Simulation summary

SrNiSi$_{2}$ (space group R3m)
functional: PBEsol
directionally averaged resistivity–mean free path product: 22.18 10⁻¹⁶ Ω m²
bulk resistivity × MFP, basal plane: 17.58 10⁻¹⁶ Ω m²
ρ$_{0λ}$ along c: 46.47 10⁻¹⁶ Ω m²
Poisson's ratio from the Hill-averaged bulk and shear moduli: 0.278
v$_{L}$ (polycrystal): 5.684 km/s
polycrystalline shear wave velocity: 3.154 km/s

MoWN4 (space group Pmm2)
functional: HSE06
calculated band gap E$_{g}$: 1.44 eV